{"compound": "SrPbGe", "space_group": "Pnma", "method": "MACE-MPA-0 (machine-learned potential)", "Debye temperature from elastic wave velocities [K]": 133.0}
{"compound": "EuI2", "space_group": "Pnma", "system": "(001) surface, 8.2 Å film", "method": "DFT (PBEsol)", "highest spin moment of any atom [Bohr magnetons]": 6.937}
{"compound": "trigonal Rb₂Sb₂Al₂O₇", "space_group": "P-3m1", "method": "r2SCAN meta-GGA", "lattice parameter a [angstrom]": 5.687, "lattice constant c [angstrom]": 8.393, "crystal density [g/cm³]": 4.100, "mean distance to the closest neighbouring atom [angstrom]": 1.981, "min. internuclear distance [angstrom]": 1.712}
{"compound": "triclinic Y₂CoS₂Te₂O₁₄", "space_group": "P-1", "system": "Lu_Y, 1 in 4", "method": "r2SCAN meta-GGA", "net spin magnetisation per cell [Bohr magnetons]": 6, "highest spin moment of any atom [Bohr magnetons]": 2.641}
{"compound": "(1 0 0)-oriented tetragonal ZrRhCuSi₂ surface", "space_group": "I-4m2", "system": "5.6 Å film", "method": "r²SCAN+SOC", "vacuum work function [eV]": 4.46}
{"compound": "tetragonal MgLa₂CBi", "space_group": "P4/mmm", "system": "C_Bi⁰, 40-atom cell", "method": "r2SCAN meta-GGA", "remark": "doubtful", "DOS within ~0.4 eV of E_F [states/eV per atom]": 0.385}
{"compound": "tetragonal SrCaZr₂O₆", "space_group": "I-42m", "method": "r2SCAN meta-GGA", "average volume per atom [Å3/atom]": 13.6}
{"compound": "rhombohedral Sc₃AlTe₆", "space_group": "R-3", "method": "r2SCAN meta-GGA", "crystal density [g/cm³]": 5.271, "mean distance to the closest neighbouring atom [angstrom]": 2.847, "lattice parameter a [angstrom]": 7.145, "lattice constant c [angstrom]": 19.82, "avg. distance from Sc to its 6 NNs [angstrom]": 2.931, "avg. distance from Al to its 6 NNs [angstrom]": 2.815}